Calculations on Al1 Au1 Sc1 Zn1 in F-43m with PET-MAD-S 1.6 (machine-learned potential) yield a polycrystalline P-wave velocity of 4.035 km s⁻¹, a transverse wave speed c_T in a polycrystalline solid of 1.831 km s⁻¹ and a Debye temperature from elastic wave velocities of 239.3 K. Calculations on Al substituting for Ge in GeSi6 in R-3m (1 in 8) with DFT (LDA) (remark: doubtful) yield a calculated largest energy gap near the Fermi level of 0.227 eV. Calculations on a (100)-cut slab of Nb1 Rh5 (film thickness ~8 Å) with rMS-RPBEl yield a near-Fermi-level density of states (DOS, window half-width ≈ 0.2 eV) of 1.257 states/eV per atom. Calculations on Pt incorporated on the Au sublattice (9-fold site) in Au3 Ba1 Si1 in I4mm (site fraction 1/15) with DFT-PBEsol yield an energy of substitution of -0.2 eV. With MACE-MPA-0 (machine-learned potential), we obtain for Ba2 Nb1 O4 in I4/mmm a shear modulus (VRH average) of 43.59 GPa, a Young's modulus (Voigt–Reuss–Hill average) of 110.6 GPa, an elastic stiffness c11 of 170.7 GPa, an elastic stiffness c12 of 35.73 GPa, an elastic stiffness c13 of 49.01 GPa and an elastic stiffness c33 of 114.6 GPa. Calculations on Sb incorporated on the Mo sublattice in Ba1 Mo1 O3 in P6₃/mmc (site fraction 1/8) with DFT-r2SCAN yield a near-Fermi-level density of states (DOS, window half-width ≈ 0.4 eV) of 0.406 states/eV per atom. With DFT-HSE06, we obtain for a neutral Cu antisite on the Co site in Co2 Cu1 Te4 in I4₁/amd (vs. pure elements, 28 atoms/cell) (remark: doubtful: it includes the strain energy of another functional's geometry) a formation enthalpy of 1.2 eV. With r2SCAN+SOC, we obtain for a Ge1 Si3 V1 W1(110) slab in P4mm (6.8 Å thick film) (remark: doubtful: it includes the strain energy of another functional's geometry) a surface energy σ of 2.2 J/m². With DFT-r2SCAN, we obtain for a neutral At monovacancy in At2 H4 Mg1 O2 in C2/m (cell size N_atoms = 36) a total spin moment m_s of the cell of 1 μB and a maximum spin magnetic moment on a single atom of 0.095 μB. With PET-OMat-S (machine-learned potential), we obtain for RuCoAl2 in Cmmm an elastic stiffness c44 of 120.9 GPa, a ν_VRH of 0.262, a polycrystalline P-wave velocity of 6.715 km s⁻¹, a transverse wave speed c_T in a polycrystalline solid of 3.813 km s⁻¹ and a Debye temperature from elastic wave velocities of 541.6 K. Calculations on full-Heusler TiCo₂Ge with DFT-HSE06 yield a calculated band-gap energy of 0.0 eV. Calculations on a neutral Mg monovacancy (10-fold site) in La1 Mg9 Sc2 in C2/m (vs. pure elements, 36 atoms/cell) with DFT-r2SCAN yield a formation enthalpy of 1.1 eV. With vdW-DF2, we obtain for a Bi1 P1 Ti2(11-20) slab in P6₃/mmc (3.6 Å thick film) (remark: doubtful: it includes the strain energy of another functional's geometry) a surface energy σ of 0.7 J/m². Calculations on a Ga1 Mg1 Zn1(11-20) slab in P-6m2 (10.8 Å thick film) with HSEsol (remark: doubtful: it includes the strain energy of another functional's geometry) yield a surface energy σ of 1.0 J/m². With DFT-r2SCAN, we obtain for SrAu2Cu in R-3m a length of lattice vector a of 4.456 Å, a c-axis lattice parameter of 15.81 Å, a ρ_calc of 9.986 g/cm^3, a mean nearest-neighbor separation of 2.797 Å and a shortest nearest-neighbor distance of 2.645 Å. Calculations on Pu1 Sb2 in Cmce with DFT-PBEsol yield a near-Fermi-level density of states (DOS, window half-width ≈ 0.4 eV) of 2.368 states/eV per atom, a spin polarization near the Fermi level of 80.48 % and a maximum spin magnetic moment on a single atom of 4.871 μB.